With B3LYP-D4/C-PCM, we obtain for the first intermediate in the aqueous cleavage of the Si-Sb bond of Si(OH)3-SbH2 (a cluster model of antimony-doped silicon) by HF (3 further explicit waters, etchant at 1 mol/L, associative path; at this point: adduct) a Si-Sb bond distance (bond to the leaving group) of 2.617 Å, a Si-F bond length (entering group) of 1.753 Å and an angle between the newly formed bond and the leaving-group bond of 87 °.